rhombohedral ScBiAl2O6 [R3]
functional: DFT (r2SCAN)
polycrystalline longitudinal elastic wave velocity v_l: 6.954 km s⁻¹
shear sound speed (polycrystalline): 3.995 km s⁻¹
Θ_D (elastic): 605.1 K

rhombohedral Ir4P4Te3S [R3], +1.5% biaxial strain in the (0001) plane
functional: DFT (r2SCAN)
average volume per atom: 18.2 Å3/atom

cubic LiVCoAl [F-43m], -2.4% biaxial strain in the (001) plane
functional: B1WC
computed minimum direct energy gap: 1.468 eV
strain energy: 13.51 meV atom⁻¹
average in-plane stress (tensile positive): -7.857 GPa

In4NP2Bi [Pmm2]
functional: DFT (r2SCAN)
E_f: -0.04 eV atom⁻¹

Rb2CdF2Br2 [I4/mmm]
functional: SevenNet-0 (machine-learned potential)
shear modulus (VRH average): 6.91 GPa
Young's modulus (Voigt–Reuss–Hill average): 18.25 GPa
C11: 38.20 GPa
C12: 21.84 GPa
C13: 5.79 GPa
C33: 22.01 GPa

rhombohedral Pb2TeI2 [R-3m]
functional: optB88-vdW
average volume per atom: 41.4 Å3/atom

VWCN [Amm2], on the lattice of NbWCN
functional: DFT (r2SCAN)
average nearest-neighbor distance ⟨d_NN⟩: 2.203 Å
average V-site bond length (6 nearest neighbors): 2.227 Å

monoclinic RuCuAl2 [Cm], on the lattice of NiCuAl2
functional: optB86b-vdW
computed band gap E_g: 0.00 eV

monoclinic Ga2AlB3N2P4 [Cm], -0.75% biaxial strain in the (001) plane
functional: DFT (r2SCAN)
average volume per atom: 13.0 Å3/atom

rhombohedral BeZn3SeTe3 [R3m]
functional: DFT-PBEsol
Θ_D (elastic): 244.7 K

monoclinic Cd2Ge2As3P [C2]
functional: DFT-PBEsol
average volume per atom: 24.2 Å3/atom

tetragonal Zn3SeTe2 [I-4m2]
functional: DFT (LDA)
conduction-band effective mass: 0.09 m0